Calculated properties

* orthorhombic ordered TiSi0.5Ge0.5 (Pmmm, no. 47), at 20 GPa: PET-MAD-S 1.6 (machine-learned potential) volume 13.3 Å³ per atom